Calculated properties

Rh (space group Fm-3m), cleavage through a sheet of interstitial H in the (111) plane, 8.0 H per nm² or 1 per 2 primitive cells of the plane, neutral cell, cut between atomic planes 2.19 Å apart | PBEsol on rescaled r2SCAN geometries (remark: not checked against measurements) | change in the rigid work of separation per H atom (from the pure crystal's) -0.68 eV | peak traction (in rigid separation, estimated at r2SCAN's peak opening) 32.5 GPa | relative change in the peak traction (from the pure crystal's, estimated at r2SCAN's peak opening) -14.1 %